{"formula": "trigonal ordered GaTe0.25Se0.75", "sg": "P3m1, trigonal", "case": "carriers: holes", "xc": "PBEsol, with HSE06's band energies", "acoustic-phonon contribution to the hole resistivity, to the nearest 5% [%]": 15, "hole DOS effective mass from the HSE06 band structure [m₀]": 0.62}
{"formula": "BeSiSb2", "sg": "Pna21", "xc": "PBEsol, with HSE06's band energies", "acoustic-phonon contribution to the hole resistivity, to the nearest 5% [%]": 20, "τ_m (holes) [fs]": 500, "hole mobility μ_h along the most favorable axis, calculated with full matrix elements [cm2/V·s]": 4600, "p-type Seebeck coefficient magnitude predicted by that model for 10¹⁸ carriers/cm³ [uV/K]": 270, "hole DOS effective mass from the HSE06 band structure [m₀]": 0.26, "hole weighted mobility μ_w (mobility × DOS mass^(3/2)) [cm2/V·s]": 430}
{"formula": "hexagonal GaSiAsSe", "sg": "P-6m2, hexagonal", "xc": "PBEsol, with HSE06's band energies", "acoustic-phonon contribution to the hole resistivity, to the nearest 5% [%]": 15, "τ_m (holes) [fs]": 57, "c-axis hole mobility (tetragonal, trigonal or hexagonal crystal) [cm2/V·s]": 630, "hole mobility μ_h along the most favorable axis, calculated with full matrix elements [cm2/V·s]": 630, "p-type Seebeck coefficient magnitude predicted by that model for 10¹⁸ carriers/cm³ [uV/K]": 350, "hole DOS effective mass from the HSE06 band structure [m₀]": 0.47}
{"formula": "rhombohedral ordered Ge0.5Si0.5", "sg": "R-3m, rhombohedral", "xc": "PBEsol, with HSE06's band energies", "acoustic-phonon contribution to the hole resistivity, to the nearest 5% [%]": 30, "τ_m (holes) [fs]": 250, "c-axis hole mobility (tetragonal, trigonal or hexagonal crystal) [cm2/V·s]": 960, "hole mobility μ_h along the most favorable axis, calculated with full matrix elements [cm2/V·s]": 1500, "p-type Seebeck coefficient magnitude predicted by that model for 10¹⁸ carriers/cm³ [uV/K]": 340, "hole DOS effective mass from the HSE06 band structure [m₀]": 0.47}
{"formula": "TmAgPo2", "sg": "P-3m1", "case": "carriers: holes", "xc": "PBEsol, with HSE06's band energies", "acoustic-phonon contribution to the hole resistivity, to the nearest 5% [%]": 10, "hole DOS effective mass from the HSE06 band structure [m₀]": 0.58}
{"formula": "2H-AgGaO2", "sg": "P63/mmc", "case": "carriers: holes", "xc": "PBEsol, with HSE06's band energies", "acoustic-phonon contribution to the hole resistivity, to the nearest 5% [%]": 15, "hole DOS effective mass from the HSE06 band structure [m₀]": 7.02}
{"formula": "rhombohedral TlYS2", "sg": "R-3m, rhombohedral", "case": "carriers: holes", "xc": "PBEsol, with HSE06's band energies", "acoustic-phonon contribution to the hole resistivity, to the nearest 5% [%]": 0.00, "hole DOS effective mass from the HSE06 band structure [m₀]": 0.39}
{"formula": "wurtzite GaN", "sg": "P63mc", "case": "carriers: holes", "xc": "PBEsol, with HSE06's band energies", "acoustic-phonon contribution to the hole resistivity, to the nearest 5% [%]": 40, "hole DOS effective mass from the HSE06 band structure [m₀]": 2.07}
{"formula": "hexagonal WS2", "sg": "P6_3/mmc, hexagonal", "case": "carriers: holes", "xc": "PBEsol, with HSE06's band energies", "acoustic-phonon contribution to the hole resistivity, to the nearest 5% [%]": 70, "hole DOS effective mass from the HSE06 band structure [m₀]": 0.54}